At the r²SCAN level, a grain boundary on the (11-21) plane in Ru shows a grain boundary energy per unit area of 1.02 J/m², an excess volume of 0.0537 Å and a GB resistance-area product (RA) of 0.4093 fΩ m².